Calculated properties

At the r²SCAN level, Cl at the Σ5 (001) twist GB in bcc Mo (substituting on the most open Mo site, one solute atom per 0.99 nm²) (remark: this method missed its lab check) shows a ΔE_seg (bulk Mo substitutional reference, negative = exothermic segregation) of -1.41 eV.